DFT results

Sr:ZrO2 in the antipolar Pbca phase, 6.25 cation% Sr, with compensating V_O on 3.12% of O sites, 0% biaxial strain relative to the polar phase's (111) plane, lowest-energy orientation for this phase, one Zr30Sr2O62 SQS cell by GGA-PBEsol (remark: not checked against measurements) -> pseudocubic short-axis length 5.041 Å, median of the three pseudocubic lattice parameters 5.159 Å, longest pseudocubic axis 5.265 Å